Task: estimate the PW91 result for intermetallic FeCo3PdNi3 (P-4m2).
Answer: calculated band gap 0.00 eV